Q: What does r²SCAN give for Ti4MnN5 (P4/nmm, #129)?
A: The magnetic moment is 0.0 Bohr magnetons per atom.

Q: What does HSE give for Rb2NaBiF6 (Fm-3m)?
A: The computed direct band gap is 6.50 eV.

Task: estimate the GGA-PBE result for Ni4DyB4 (P42/nmc, #137).
Answer: cell volume per atom 10 A^3/atom

Q: What does PBE0 give for tetragonal InLiO2?
A: The heat of formation is -1.8 eV atom⁻¹.